Within ωB97M-V//r²SCAN+rVV10, Al(NMe2)3 adsorbed on bare Ge(100), with buckled dimers (p(2×2)) (associative (non-dissociative) adsorption at 0.78 nm⁻²) (remark: the same calculation in r2SCAN+rVV10 missed its lab check; counts from the monomer, though the vapour can be largely dimers) is found to have an E_slab+ads − E_slab − E_ads,free of -2.93 eV.
Within rev-vdW-DF2//r²SCAN+rVV10, HfF4(ads) on dehydrated amorphous SiO2, 1.4 free OH per 100 Å², strained Si exposed (associative (non-dissociative) adsorption at 0.69 nm⁻²) (remark: the same calculation in r2SCAN+rVV10 missed its lab check; partly dissociated, with a bond stretched by over 18%; one small patch, and a learned potential made the glass; the surface is metastable, as it has a lower form; at best metastable, as a reacted form is lower in r2SCAN+rVV10) is found to have an E_slab+ads − E_slab − E_ads,free of -2.04 eV.
Mo(PhEt)2 adsorbed on Mo(110) precovered with 9.1 NH per nm² (1.75 nm² cell, PhEt: ethylbenzene) was studied in rev-vdW-DF2 (remark: this method missed its lab check on clean surfaces; the program warned about an electronic state), where its chemisorption or physisorption energy (negative if bound) equals -0.86 eV.
F2 on the Si(100)-(2×1):F surface, one F on every dimer atom (associative (non-dissociative) adsorption at 0.85 nm⁻²) was studied in r²SCAN+rVV10 (remark: not checked against measurements; at best metastable, as a reacted form is lower in r2SCAN+rVV10), where its E_slab+ads − E_slab − E_ads,free equals -0.23 eV.